| formula | system | method | no-phonon line energy for hole trapping by the defect in charge state -1 [eV] | dFC (hole capture, initial charge state -1) [eV] | average vibrational quantum for hole capture by a center of charge -1 [meV] | emission maximum assuming radiative hole capture by a center of charge -1 [eV] | spectral width of the emission at T = 300 K (h⁺ capture, initial q = -1) [eV] |
|---|---|---|---|---|---|---|---|
| zinc-blende Ge₀.₅Si₀.₅ | point defect Cr(Ge) | hybrid DFT (HSE06) | 0.59 | 0.20 | 28 | 0.38 | 0.25 |